Computed values

At the HSE06 ΔSCF level, a Si atom (bonded to 4 O at 1.60 to 1.64 Å; 6.1 Å from the defect's centre; 3.5 Å into the amorphous SiO2 from the other interface) at interstitial H (charge +1; 3.1 Å into the amorphous SiO2 from the interface) in a stack of nitrided SiO2 on 4H-SiC(11-20) (remark: atoms' shifts narrowly missed their lab check; one small model of the interface; the frozen core made Si's shifts 12% too large in test molecules; includes this model's interface dipole) shows a Si 2p core-level shift (CLS) referenced to the average binding energy inside the 4H-SiC with the defect absent of 3.38 eV.
According to HSE06 ΔSCF, a Si atom (bonded to 4 O at 1.60 to 1.63 Å; 3.7 Å from the defect's centre; 1.7 Å into the amorphous SiO2 from the interface) at interstitial H (charge 0; spin moment 1 μB; 2.0 Å into the amorphous SiO2 from the interface) in a stack of SiO2 on (111)-oriented Si (remark: atoms' shifts narrowly missed their lab check; one small model of the interface; the mean of any spin-split line; a bond of the stack has broken; the frozen core made Si's shifts 12% too large in test molecules) has a Si 2p chemical shift relative to the same atom in the absence of the defect of 0.01 eV.
At the PBEsol ΔSCF on HSE06 geometries level, a Si atom (bonded to 1 H at 1.49 Å, 2 Si at 2.35 Å and 1 Ge at 2.40 Å; bonded to the added H; 1.5 Å into the Si0.75Ge0.25 from the Si0.75Ge0.25/SiO2 interface at the channel's upper face) at a Si vacancy with added H (charge -1; 2.6 Å into the Si0.75Ge0.25 from the Si0.75Ge0.25/SiO2 interface at the channel's upper face) in a stack of HfO2/SiO2 on strained Si0.75Ge0.25(001) with the in-plane lattice constant of Si (remark: atoms' shifts narrowly missed their lab check; one small model of the interface; the alloy is an ordered stand-in; the frozen core made Si's shifts 12% too large in test molecules) shows a Si 2p CLS vs. the mean BE in the defect-free Si0.75Ge0.25 interior of -0.35 eV, an initial-state contribution to the Si 2p core-level shift relative to the mean line position inside defect-free Si0.75Ge0.25 of -0.61 eV and a ΔEB(Si 2p), final-state component, referred to the average line inside the Si0.75Ge0.25 in the defect-free structure of 0.26 eV.
According to HSE06 ΔSCF, a Si atom (bonded to 3 Si at 2.33 to 2.34 Å and 1 Ge at 2.39 Å; 2.9 Å from the defect's centre; 7.8 Å into the Si0.75Ge0.25 from the interface) at interstitial H (charge +1; 8.1 Å into the Si0.75Ge0.25 from the interface) in a stack of SiO2 on the (001) surface of Si0.75Ge0.25 constrained in plane to the silicon lattice (remark: atoms' shifts narrowly missed their lab check; one small model of the interface; the alloy is an ordered stand-in; the frozen core made Si's shifts 12% too large in test molecules) has a Si 2p chemical shift relative to the same atom in the absence of the defect of 0.35 eV.